Calculated properties

[DFT (r2SCAN)] Nb2Mo (I4/mmm), (103) surface: workfunction = 4.57 eV
[r2SCAN+rVV10] ML GeSe in contact with NiAl(110) (remark: the sheet didn't stay whole): work of separation without relaxation = 1.96 J m⁻², interlayer distance = 2.43 Å, WF of the contact = 4.90 eV, vacuum level with the sheet relative to that without it = -0.104 eV
[a dielectric-dependent hybrid + SOC] β-Al0.75In0.5Ga0.75O3–β-Ga2O3 heterointerface, coherently strained to (010)-oriented β-Al0.5Ga1.5O3: conduction band offset of β-Ga2O3 with respect to β-Al0.75In0.5Ga0.75O3 = 0.104 eV, calculated E_g(β-Al0.75In0.5Ga0.75O3) = 4.94 eV, calculated E_g(β-Ga2O3) = 5.16 eV
[r2SCAN+rVV10] P-3m1 TiTe2(0001) grown on Pn-3m Cu2O(111) (remark: this method failed a lab check: work of separation): work of separation per unit area = 0.763 J m⁻²